DFT results

According to GGA-PBEsol, Rb$_{4}$SSe in P4/mmm, no. 123 (on the lattice of K4SSe) has a calculated E$_{g}$ of 2.1 eV. At the HSE06 level, Ca$_{4}$TiSiO$_{8}$ in Cmmm, no. 65 shows an average distance from Ti to its 6 nearest neighbors of 1.925 Å. According to r2SCAN+D3(BJ)-ATM, CdZn$_{2}$SSe$_{2}$ in Cm, no. 8 has an electron band mass of 0.14 m₀. At the LDA level, Ca$_{2}$CrO$_{4}$ in I4/mmm, no. 139 shows a magnetic moment of 0.3 μB per atom. At the GGA-PBEsol level, Ge$_{4}$SnSe$_{3}$Te$_{2}$ in R3m, no. 160 shows a calculated E$_{g}$ of 0.3 eV. At the r²SCAN level, tetragonal perovskite SrHfO$_{3}$ (+2% biaxial strain in the (001) plane) shows a volume per atom of 14 A^3/atom. At the rVV10 level, LuSbBr$_{6}$ in C2, no. 5 (remark: doubtful) shows an electron band mass of 1.01 m₀. At the GGA-PBEsol level, Hg$_{2}$MgTe$_{3}$ in Imm2, no. 44 shows a Debye temperature from elastic constants of 145.0 K. At the HSE06 level, Al$_{6}$P$_{4}$AsSb in P3m1, no. 156 shows a calculated minimum direct band gap of 1.069 eV and a direction-averaged hole mass m$_{h}$ (harmonic mean) of 0.285 m₀. According to rev-vdW-DF2, InGeTe2 in R-3m (+3% biaxial strain in the (0001) plane, other dimensions held) (remark: without LO-TO splitting) has a highest Γ-point phonon frequency of 130 cm⁻¹. At the HSE06 level, LuCu$_{4}$In in F$\bar{4}$3m, no. 216 (+2.4% biaxial strain in the (001) plane) shows a calculated E$_{g}$ of 0.0 eV. At the HSE06 level, K$_{2}$GaAlO$_{4}$ in P2/m, no. 10 shows a calculated minimum direct band gap of 5.757 eV. According to BEEF-vdW, LuInV$_{2}$O$_{8}$ in I$\bar{4}$, no. 82 has a formation enthalpy of -2.5 eV atom⁻¹. According to vdW-DF2, NbNi2Si2 in I4/mmm has a volume per atom of 14 A^3/atom. At the r2SCAN+rVV10 level, CaMg$_{3}$H$_{4}$N$_{4}$ in P2, no. 3 (remark: doubtful: the cell and its end members may not have kept one structure) shows an energy relative to the composition-weighted average of MgHN and CaHN in their Ama2 forms of 62.22 meV atom⁻¹. At the GGA-PBEsol level, MgCd$_{2}$Zn$_{4}$O$_{7}$ in Cm, no. 8 (+0.5% biaxial strain in the (001) plane) shows a lowest zone-center optical phonon frequency (negative if imaginary) of 55.17 cm⁻¹.